* (001)Si/SiO2 structure, Si atom (bonded to 3 Si at 2.34 to 2.40 Å and 1 As at 2.39 Å; bonded to the added As; 1.9 Å into the Si from the interface) at a Si dangling bond (backed by three Si, a model of the Pb1 centre) with As in place of the Si (charge 0; 0.5 Å into the Si from the interface) in a stack: HSE06 ΔSCF (remark: atoms' shifts narrowly missed their lab check; one small model of the interface; the frozen core made Si's shifts 12% too large in test molecules) Si 2p XPS chemical shift from the mean binding energy inside the defect-free silicon 0.21 eV
* SiO2 on polar 4H-SiC surfaces, Si atom (bonded to 4 C at 1.78 to 1.93 Å; 2.3 Å from the defect's centre; 4.4 Å into the 4H-SiC from the interface at the Si face (0001) of 4H-SiC) at a Si vacancy (charge -2; 5.8 Å into the 4H-SiC from the interface at the Si face (0001) of 4H-SiC) in a stack: HSE06 ΔSCF (remark: atoms' shifts narrowly missed their lab check; one small model of the interface; the frozen core made Si's shifts 12% too large in test molecules) Si 2p BE shift vs. the same atom without the defect 0.01 eV
* amorphous SiO2 on amorphous InGaZnO4, Si atom (bonded to 4 O at 1.57 to 1.77 Å; 2.8 Å from the defect's centre; 4.6 Å into the amorphous SiO2 from the interface) at an O vacancy (charge +2; 3.2 Å into the amorphous SiO2 from the interface) in a stack: PBEsol ΔSCF on HSE06 geometries (remark: atoms' shifts narrowly missed their lab check; one small model of the interface; includes a wider rearrangement of the stack; atoms move off their sites; the frozen core made Si's shifts 12% too large in test molecules; not converged with the cell's size) Si 2p BE shift vs. the same atom without the defect 2.01 eV, initial-state Si 2p binding energy shift relative to the same atom in the defect-free structure 2.09 eV
* (001)Si/Si3N4 structure, Si atom (bonded to 4 Si at 2.30 to 2.48 Å; 3.5 Å from the defect's centre; 2.6 Å into the Si from the interface) at an N dangling bond (backed by two Si) with added H (charge +2; 0.1 Å into the amorphous Si3N4 from the interface) in a stack: r2SCAN ΔSCF on HSE06 geometries (remark: atoms' shifts narrowly missed their lab check; one small model of the interface; includes a wider rearrangement of the stack; the frozen core made Si's shifts 12% too large in test molecules) Si 2p BE shift vs. the same atom without the defect 0.66 eV
* monoclinic HfO2(001) on amorphous SiO2, Si atom (bonded to 4 O at 1.60 to 1.64 Å; 7.7 Å from the defect's centre; 4.8 Å into the amorphous SiO2 from the other interface) at interstitial H (charge +1; 1.3 Å into the amorphous SiO2 from the interface) in a stack: r2SCAN ΔSCF on HSE06 geometries (remark: atoms' shifts narrowly missed their lab check; one small model of the interface; the frozen core made Si's shifts 12% too large in test molecules) Si 2p chemical shift from the average binding energy in the bulk-like region of the amorphous SiO2 in the absence of the defect -0.10 eV
* SiO2/Si0.75Ge0.25(001) stack with the Si0.75Ge0.25 coherently strained to silicon, Si atom (bonded to 1 H at 1.48 Å, 2 O at 1.64 to 1.65 Å and 1 Si at 2.31 Å; bonded to the added H; 0.2 Å into the Si0.75Ge0.25 from the interface) at interstitial H (charge 0; spin moment 1 μB; 0.6 Å into the amorphous SiO2 from the interface) in a stack: HSE06 ΔSCF (remark: atoms' shifts narrowly missed their lab check; one small model of the interface; the alloy is an ordered stand-in; the mean of any spin-split line; includes a wider rearrangement of the stack; the frozen core made Si's shifts 12% too large in test molecules) ΔBE(Si 2p) vs. the interior average of defect-free Si0.75Ge0.25 1.91 eV
* 4H-SiC, Ir_Si center, 4H polytype, charge +1, on the Si site with 4 C at 1.88 to 1.89 Å, atom: Si with 4 C at 1.87 to 1.90 Å, 3.1 Å from the defect: r2SCAN ΔSCF (remark: such values missed their lab check; the frozen core may make Si's shifts 10 to 20% too large) ΔEB(Si 2p) relative to the same site in the perfect lattice 0.33 eV, ΔEB(Si 2p) relative to the perfect-crystal Si site average 0.31 eV, initial-state Si 2p binding-energy shift with respect to the corresponding site in the pristine crystal 0.39 eV, ΔEB(Si 2p) due to final-state effects (vs. the same site in the pristine host) -0.06 eV
* HfO2/SiO2 dielectric stack on the (001) surface of Si0.75Ge0.25 constrained in plane to the Si lattice constant, Si atom (bonded to 1 H at 1.47 Å, 2 Si at 2.34 to 2.35 Å and 1 Ge at 2.39 Å; bonded to the added H; 4.6 Å into the Si0.75Ge0.25 from the Si0.75Ge0.25/SiO2 interface at the channel's upper face) at a Si vacancy with added 3 H (charge -1; 3.2 Å into the Si0.75Ge0.25 from the Si0.75Ge0.25/SiO2 interface at the channel's upper face) in a stack: PBEsol ΔSCF on HSE06 geometries (remark: atoms' shifts narrowly missed their lab check; one small model of the interface; the alloy is an ordered stand-in; the frozen core made Si's shifts 12% too large in test molecules) Si 2p BE shift vs. the same atom without the defect -0.42 eV, initial-state Si 2p binding energy shift relative to the same atom in the defect-free structure -0.57 eV, Si 2p chemical shift due to final-state effects, relative to the same atom in the defect-free system 0.15 eV